Calculated properties

Q: What does PET-OMat-S (machine-learned potential) give for HfPt2Si2 (space group I4/mmm)?
A: The formation energy is -0.7 eV per atom.

Task: estimate the PBEsol result for FeGa (space group Pm-3m).
Answer: formation energy -0.1 eV per atom

Q: What does r²SCAN give for Ni3CuAl2 (space group P4/mmm)?
A: The formation energy is -0.5 eV per atom.

Q: What does LDA give for Al2SeS (space group P2/m)?
A: The formation energy is -0.8 eV per atom.

Q: What does AM05 give for BaPb2Te3 (space group P-3m1)?
A: The formation energy is -0.9 eV per atom.

Task: estimate the MACE-MPA-0 (machine-learned potential) result for AgAu2Cu9 (space group P-3m1).
Answer: formation energy 0.0 eV per atom

Task: estimate the r²SCAN+SOC result for In2SiS (space group R-3m).
Answer: formation energy -0.1 eV per atom

Task: estimate the PBEsol result for Ba4SrAu2S8 (space group I4/mmm).
Answer: formation energy -1.4 eV per atom

Q: What does MACE-MPA-0 (machine-learned potential) give for TiSi2O6 (space group P-31m)?
A: The formation energy is -2.9 eV per atom.

Task: estimate the LDA result for Lu2NO (space group R-3m).
Answer: formation energy -2.8 eV per atom

Task: estimate the BEEF-vdW result for Sr2AsCl (space group R-3m).
Answer: formation energy -1.8 eV per atom

Q: What does HSE06 give for LiLuSTe (space group P3m1)?
A: The formation energy is -1.7 eV per atom.